DFT results

r2SCAN predicts that GeTe (space group R3m, No. 160) (polar rhombohedral structure, in uniaxial strain normal to (11-20), lateral lattice held) (remark: past the first instability in r2SCAN) has a strain energy at 6% tensile strain of 25.6 meV per atom, a strain energy at 9% tensile strain of 53.3 meV per atom, a strain energy at 12% tensile strain of 88.3 meV per atom, a strain energy at 15% tensile strain of 128.6 meV per atom, a strain energy at 18% tensile strain of 172.5 meV per atom and a strain energy at 21% tensile strain of 218.8 meV per atom. r2SCAN gives an ordered alloy with Bi on 1 of 16 W sites in W (space group Im-3m) (neutral W15Bi cell of symmetry Pm-3m, in tension along [100], other stresses relaxed) a strain energy at 1% tensile strain of 1.6 meV per atom, a strain energy at 2.5% tensile strain of 9.7 meV per atom, a strain energy at 5% tensile strain of 35.9 meV per atom, a strain energy at 7.5% tensile strain of 74.7 meV per atom, a strain energy at 10% tensile strain of 122.2 meV per atom and a strain energy at 12.5% tensile strain of 173.9 meV per atom. r2SCAN predicts that AlSb (space group F-43m, No. 216) (under (111)[-1-12] shear, all other stress components relaxed) has a deformation energy (1.4% strain in shear) of 0.5 meV per atom, a deformation energy (3.5% strain in shear) of 3.1 meV per atom, a deformation energy (7% strain in shear) of 12.8 meV per atom, a deformation energy (10.5% strain in shear) of 29.7 meV per atom, a deformation energy (14% strain in shear) of 53.9 meV per atom and a deformation energy (17.5% strain in shear) of 86.0 meV per atom. r2SCAN predicts that SnO2 (space group P4_2/mnm, No. 136) (rutile-type, [010] shear of (001) planes, otherwise stress-free) has a deformation energy (1.4% strain in shear) of 0.7 meV per atom, a deformation energy (3.5% strain in shear) of 4.6 meV per atom, a deformation energy (7% strain in shear) of 18.3 meV per atom, a deformation energy (10.5% strain in shear) of 41.1 meV per atom, a deformation energy (14% strain in shear) of 72.3 meV per atom and a deformation energy (17.5% strain in shear) of 111.6 meV per atom. r2SCAN gives CuAl2 (space group I4/mcm, No. 140) (C16 structure, (110)[1-11] shear, all other stress components relaxed) a deformation energy (18.4% strain in shear) of 62.5 meV per atom, a deformation energy (19.2% strain in shear) of 67.9 meV per atom, a deformation energy (21% strain in shear) of 78.4 meV per atom, a deformation energy (22.8% strain in shear) of 88.7 meV per atom and a deformation energy (24.5% strain in shear) of 99.1 meV per atom. r2SCAN predicts that Mo5Si3 (space group I4/mcm, No. 140) (structure type W5Si3, tensile axis ∥ [110], other σ_ij = 0) has a strain energy at 1% tensile strain of 1.6 meV per atom, a strain energy at 2.5% tensile strain of 9.8 meV per atom, a strain energy at 5% tensile strain of 36.4 meV per atom, a strain energy at 7.5% tensile strain of 75.2 meV per atom and a strain energy at 10% tensile strain of 122.7 meV per atom. r2SCAN predicts that TaC (space group Fm-3m, No. 225) (under (111)[11-2] shear, all other stress components relaxed) (remark: past the first instability in r2SCAN) has a deformation energy (14% strain in shear) of 166.8 meV per atom, a deformation energy (17.5% strain in shear) of 252.3 meV per atom, a deformation energy (21% strain in shear) of 349.7 meV per atom, a deformation energy (24.5% strain in shear) of 454.1 meV per atom, a deformation energy (28% strain in shear) of 563.7 meV per atom and a deformation energy (31.5% strain in shear) of 680.1 meV per atom. r2SCAN gives SiC (space group F-43m) (in tension along [211], other stresses relaxed) a strain energy at 15% tensile strain of 283.3 meV per atom, a strain energy at 17.5% tensile strain of 363.1 meV per atom, a strain energy at 18.8% tensile strain of 402.6 meV per atom and a strain energy at 20% tensile strain of 440.5 meV per atom. r2SCAN predicts that RuSi (space group Pm-3m) (in hydrostatic tension) (remark: past the first instability in r2SCAN) has an energy change ΔE from the unstrained state at 18% average linear strain of 1657.3 meV per atom. r2SCAN gives BaF2 (space group Fm-3m, No. 225) (fluorite structure, (001)[110] shear, other stress components relaxed) a deformation energy (1.4% strain in shear) of 0.3 meV per atom, a deformation energy (3.5% strain in shear) of 2.0 meV per atom, a deformation energy (7% strain in shear) of 7.9 meV per atom, a deformation energy (10.5% strain in shear) of 17.5 meV per atom, a deformation energy (14% strain in shear) of 30.8 meV per atom and a deformation energy (17.5% strain in shear) of 47.4 meV per atom. r2SCAN predicts that InP (space group P63mc) (wurtzite structure, in tension along [10-10], other stresses relaxed) has a strain energy at 1% tensile strain of 0.7 meV per atom, a strain energy at 2.5% tensile strain of 4.6 meV per atom, a strain energy at 5% tensile strain of 18.2 meV per atom, a strain energy at 7.5% tensile strain of 40.2 meV per atom, a strain energy at 10% tensile strain of 69.8 meV per atom and a strain energy at 12.5% tensile strain of 106.0 meV per atom. r2SCAN predicts that ZrO2 (space group Pca2_1, No. 29) (polar orthorhombic, axes b < c < a, shear on the (001) plane along [010], other stress components relaxed) has a deformation energy (1.4% strain in shear) of 0.6 meV per atom, a deformation energy (3.5% strain in shear) of 3.7 meV per atom, a deformation energy (5.2% strain in shear) of 8.4 meV per atom, a deformation energy (6.1% strain in shear) of 11.3 meV per atom, a deformation energy (7% strain in shear) of 14.7 meV per atom and a deformation energy (8.8% strain in shear) of 22.6 meV per atom. r2SCAN predicts that GaN (space group F-43m, No. 216) (tensile loading in the [111] direction, uniaxial stress state) has a strain energy at 1% tensile strain of 1.3 meV per atom, a strain energy at 2.5% tensile strain of 8.2 meV per atom, a strain energy at 5% tensile strain of 32.0 meV per atom, a strain energy at 7.5% tensile strain of 69.8 meV per atom, a strain energy at 10% tensile strain of 119.0 meV per atom and a strain energy at 12.5% tensile strain of 176.0 meV per atom. r2SCAN predicts that PtAl2 (space group Fm-3m) (fluorite-type structure, in shear on (111) along [11-2], other stresses relaxed) has a deformation energy (1.4% strain in shear) of 0.4 meV per atom, a deformation energy (3.5% strain in shear) of 2.7 meV per atom, a deformation energy (7% strain in shear) of 11.4 meV per atom, a deformation energy (10.5% strain in shear) of 26.9 meV per atom and a deformation energy (14% strain in shear) of 48.7 meV per atom. r2SCAN gives Pd2Al3 (space group P-3m1, No. 164) (D5₁₃ lattice, sheared in [-12-10] on (10-11) with the cell free to relax all other stresses) (remark: the indices depend on the axes' setting, which may be turned 180° about c from the usual one; past the first instability in r2SCAN) a deformation energy (24.5% strain in shear) of 194.0 meV per atom, a deformation energy (25.7% strain in shear) of 208.9 meV per atom, a deformation energy (28% strain in shear) of 237.2 meV per atom and a deformation energy (31.5% strain in shear) of 279.8 meV per atom. r2SCAN gives an ordered alloy with zirconium at a site fraction x = 1/8 on the titanium sublattice of TiN (space group Fm-3m, No. 225) (neutral Ti7ZrN8 cell of symmetry Fm-3m, in tension along [100], other stresses relaxed) a strain energy at 15% tensile strain of 209.6 meV per atom, a strain energy at 17.5% tensile strain of 257.0 meV per atom and a strain energy at 20% tensile strain of 302.9 meV per atom.